Simulation summary

CH$_2$CH$_2$OH(ads) → CH$_2$CHOH(ads) + H(ads) on the Ru(0001) surface
functional: RPBE//rev-vdW-DF2
remark: not checked against measurements
reaction energy with each species adsorbed separately: -0.23 eV

cyclo[C(CH$_2$CH$_3$)(SiH)CHCHCHCH](a) → cyclo[C(CH$_2$CH$_3$)(Si)CHCHCHCH](a) + H(a) step on a NiSi$_2$(111) slab with Si termination
functional: r2SCAN+rVV10//rev-vdW-DF2
remark: not checked against measurements
reaction energy with each species adsorbed separately: 0.09 eV

the reaction NH3* + O* → NH2* + OH* on Ru/Si-terminated CsCl-type RuSi(110)
functional: r2SCAN+rVV10//rev-vdW-DF2
remark: not checked against measurements
reaction energy with each species adsorbed separately: 0.68 eV

dissociation of Rh(hfac)(CO)* into Rh(CO)* and hfac* on Rh(211), hfac: hexafluoroacetylacetonate
functional: optB88-vdW//rev-vdW-DF2
remark: this method puts whole depositions too far uphill
reaction energy with each species adsorbed separately: 0.01 eV

amorphous Si3N4 with 4.3 NH2 and 4.3 NH per nm², reaction N-H* + HfCp(OMe)3 → N-Hf(C5H5)(OMe)2* + MeOH (HfCp(OMe)3 = (cyclopentadienyl)trimethoxohafnium), 1.16 nm² cell
functional: optB88-vdW//r2SCAN+rVV10
remark: not checked against measurements; its edge-sharing tetrahedra may be unusually reactive; one patch of a glass that a learned potential made; the slab has a lower form
reaction energy with the products still adsorbed, referenced to the separated reactants: -0.64 eV
energy of the separated products relative to the separated reactants: -0.14 eV
byproduct desorption energy, E$_{des}$: 0.50 eV

amorphous SiO2 with 4.1 OH per nm², reaction O-H* + HfCp(NMe2)3 → O-Hf(C5H5)(NMe2)2* + HNMe2 (HfCp(NMe2)3 = (cyclopentadienyl)tris(dimethylamido)hafnium) at a full inhibitor layer of pivalic acid (bound by tBuCOOH + OH* → C5H9O2* + H2O; 2.8 per nm²), less one molecule per cell,, 1.45 nm² cell
functional: rev-vdW-DF2//r2SCAN+rVV10
remark: not checked against measurements; one patch of a glass that a learned potential made; the separated products may be too high; the slab has a lower form
energy of the separated products relative to the separated reactants: -0.57 eV

bare Mo(110), reaction Ru(EtCp)2 → Ru(EtCp)* + EtCp* (Ru(EtCp)2 = bis(ethylcyclopentadienyl)ruthenium) at a full inhibitor layer of butanethiol (bound by BuSH → C4H9S* + ½ H2; 5.9 per nm²), less one molecule per cell,, 1.54 nm² cell
functional: rev-vdW-DF2//r2SCAN+rVV10
remark: not checked against measurements; a product has no bond to the surface, and might desorb; the inhibitors move aside, over an unknown barrier
reaction energy with the products still adsorbed, referenced to the separated reactants: 0.81 eV

reaction CpH* → (Cp)* + H* on Si-terminated tetragonal MoSi2(112)
functional: RPBE//rev-vdW-DF2
remark: not checked against measurements; the surface itself rearranges
reaction energy with each species adsorbed separately: 0.26 eV

the reaction MoNBr* → MoBr* + N* on Mo/N-terminated β-Mo2N(001)
functional: rev-vdW-DF2
remark: this method puts whole depositions too far uphill
reaction energy with each species adsorbed separately: 0.46 eV

the reaction Al(N(CH3)2)2(Cp)* → Al(N(CH3)2)2* + (Cp)* on Al/Rh-terminated RhAl(110)
functional: rev-vdW-DF2
remark: this method puts whole depositions too far uphill
reaction energy with each species adsorbed separately: -0.56 eV

AlN(0001) with a mixed 3:1 NH$_2$:NH$_3$ termination, one group on every top Al atom, reaction N-H* + Si(nPr)(OMe)3 → N-Si(nPr)(OMe)2* + MeOH (Si(nPr)(OMe)3 = trimethoxy(propyl)silane), 1.00 nm² cell
functional: rev-vdW-DF2//r2SCAN+rVV10
remark: not checked against measurements; the polar slab has an unscreened field
reaction energy with the products still adsorbed, referenced to the separated reactants: 0.40 eV
energy of the separated products relative to the separated reactants: 0.78 eV
ΔE$_r$ for non-interacting reactants going to non-interacting products, with the surface annealed: 0.55 eV
byproduct desorption energy, E$_{des}$: 0.37 eV

conversion of Ta(NH$_2$)I$_2$* to Ta(HI)(NH)I* on N-terminated ε-TaN(10$\bar{1}$1)
functional: r2SCAN+rVV10//rev-vdW-DF2
remark: this method puts whole depositions too far uphill
reaction energy with each species adsorbed separately: 1.27 eV

bare copper(111), reaction imidazole → C3H3N2* + H* (by C-H scission), 0.88 nm² cell
functional: RPBE//r2SCAN+rVV10
remark: not checked against measurements
reaction energy with the products still adsorbed, referenced to the separated reactants: 0.47 eV

surface reaction CCH$_2$CH$_2$CCCH$_2$CHC* + O* ⟶ CCH$_2$CH$_2$CCCHCHC* + OH* on the Ir(111) slab
functional: RPBE//rev-vdW-DF2
remark: not checked against measurements
reaction energy with each species adsorbed separately: 0.22 eV

hydroxylated anatase TiO2(001), with 4.7 terminal OH per nm², etch step *Ti + *OH + HF(g) + HF(g) → *Ti-F + HF(g) + H2O(g) (HF turning OH into H2O, with a second HF as the proton's relay), 1.28 nm² cell
functional: RPBE//r2SCAN+rVV10
remark: not checked against measurements; other bonds change too
net reaction energy including product desorption, relative to the separated reactants: -0.54 eV
ΔE from separated reactants to adsorbed products, prior to desorption: -0.13 eV
E$_{des}$,total (both gaseous products): -0.41 eV

surface reaction SiH$_2$CH$_3$(a) → CH$_3$(a) + SiH$_2$(a) over Si-terminated IrSi(011) (axes b < a < c)
functional: rev-vdW-DF2
remark: not checked against measurements
reaction energy with each species adsorbed separately: -0.25 eV